Calculated properties

mBEEF run on rhombohedral Rh2Pd3(10-11) surface (R-3m, no. 166), 9.4 Å film finished: workfunction = 4.90 eV